Calculated properties

formula & system & functional & remark & result \\
\hline
V_O + N near the interface of a-Al2O3 on a-InGaZnO4 & 1.2 Å deep in a-Al2O3, measured from interface 1 & HSE06 & one site in one model; this method missed its lab check & one third of the trace of the 14N hyperfine tensor A, atom with the most spin, charge state +3 19.8 MHz \\
V_O + N near the interface of a-HfO2 on a-InGa3Zn2O8 & 5.8 Å deep in a-HfO2, measured from interface 1 & HSE06 & one site in one model; this method missed its lab check & one third of the trace of the 14N hyperfine tensor A, atom with the most spin, charge state +3 25.6 MHz \\
a Ga vacancy near the interface of Al2O3 on GaN(0001) & 6.1 Å into the GaN from interface 1, the Ga face, (0001), of GaN against Al2O3, at a site bonded to 4 N & HSE06 & one site in one model; the defect moves or rebonds away from this site; this method missed its lab check & one third of the trace of the 14N hyperfine tensor A, atom with the most spin, charge state +4 62.8 MHz \\
V_O + N near the interface of a-HfO2 on a-In3GaZn2O8 & 2.9 Å deep in a-In3GaZn2O8, measured from interface 1 & HSE06 & one site in one model; its depth differs with its charge; this method missed its lab check & one third of the trace of the 14N hyperfine tensor A, atom with the most spin, charge state +4 49.4 MHz \\
V_O + N near the interface of a-SiO2 on a-InGaZnO4 & 0.3 Å deep in a-SiO2, measured from interface 1 & HSE06 & one site in one model; this method missed its lab check & one third of the trace of the 14N hyperfine tensor A, atom with the most spin, charge state 0 30.3 MHz \\
V_O + N near the interface of a-Al2O3 on a-In3GaZn2O8 & 0.6 Å deep in a-In3GaZn2O8, measured from interface 2 & HSE06 & one site in one model; this method missed its lab check & one third of the trace of the 14N hyperfine tensor A, atom with the most spin, charge state 0 28.8 MHz \\